DFT results

Task: estimate the PBEsol (partly with r2SCAN force constants) + T-matrix and Boltzmann transport result for Ga on C's site in 4H-SiC in P63mc (4H polytype, hexagonal (h) C site, charge +1, 2 unpaired electrons, no free-carrier scattering, averaged over directions) (remark: the same calculation in r2SCAN missed its lab check on dopants that give free carriers; the defect's scattering is probably a little low; leaves out scattering by the defect's spin or reorientation; rough, as it's largely extrapolated to long waves; from a small supercell, whose images affect the defect strongly; sensitive to a small gap between the defect's levels).
Answer: κph (T = 300 K, n_def = 1 × 10²¹ cm⁻³) 42.8 W m⁻¹ K⁻¹